First-principles data

SC16 gallium(III) arsenide, (001) surface, thickness t = 3.5 Å; GGA-PBEsol; electron affinity: 3.89 eV; vs measured: GaAs (F-43m): electron affinity = 4.07 eV (300 K)
AsLi2NaO4 (Pmn2_1, orthorhombic), (110) surface, thickness t = 8.4 Å; HISS; electron affinity: 0.77 eV
MgCN2 (magnesium cyanamide) (I-42d, tetragonal), (110) surface, thickness t = 12.6 Å; HISS (remark: doubtful: the cells may differ in a second way, such as a distortion that only some of them made, so their differences needn't come from the stated change); electron affinity: 1.70 eV
MoSeTe (Pnnm, orthorhombic), free-standing 2D crystal, 3-layer; HSEsol; electron affinity: 3.90 eV
Bi2SSeI2, Br substituting for I (site 2 of 2) in a sheet, 1 in 12; HSE06 (remark: doubtful); electron affinity: 4.40 eV
FrK2NbO4 (I-42m), (100) surface, 6.5 Å film; r²SCAN; electron affinity: 1.67 eV
GeNaSb (P6_3mc, hexagonal), (10-10) surface, thickness t = 3.5 Å; GGA-PBEsol; electron affinity: 4.07 eV
Ti6WO12 (R-3), (10-11) surface, 11.3 Å film; HSE12; electron affinity: 3.93 eV